Calculated properties

Formula; Space group; Case; Functional; Substitution energy E_sub [eV]
Ca2Ni3AlSi4; P-4m2; Tl substituting for Al, 1 in 4; r²SCAN+SOC; 1.76